Computed values

compound, symmetry, system, method, remark, result
IrCo2Ni, P-6m2, "(11-20) surface, 7.8 Å film", PET-OMat-S (machine-learned potential), -, surface energy per unit area 2.5 J/m^2
monoclinic GaNi8Pt2 (100) surface, C2/m, t_film = 12.3 Å, DFT-PBEsol, -, electronic DOS in a window of about ±0.2 eV centered on the Fermi energy 1.407 states/eV per atom; electron spin polarization in an energy window around E_F -48.93 %; max. atomic spin moment m_s 0.557 μB
Ga2AlAs3, P31m, "(10-10) surface, 18.0 Å film", GAM, -, electron affinity 3.7 eV
chalcopyrite InCuTe2, -, "Zr replacing Cu (Zr_Cu), site fraction 1/8", r2SCAN+D3(BJ)-ATM, "doubtful: the moment doesn't fit the electron count, so bands are partly filled on this k-mesh", net spin magnetic moment per cell 1.501 μB; max. atomic spin moment m_s 0.800 μB